We ran RPBE on intergranular rhodium vacancy transport in CsCl-type RhAl along the Σ3 (112)[11̄0] symmetrical tilt boundary (remark: not checked against measurements) and found that its migration barrier in the easiest direction minus the bulk's, plus the segregation energy is -0.64 eV. We ran rev-vdW-DF2 on diffusion of the Si vacancy along the coincidence interface of Si-terminated CoSi2(111) with two sheets of graphene (3 surface cells on 7 of graphene, rotated 10.9°, with graphene strained by 0.1% and 0.1%) (remark: the same calculation in r2SCAN missed its lab check; an idealized interface) and found that its migration barrier in the easiest direction minus the bulk's, plus the segregation energy is -1.00 eV.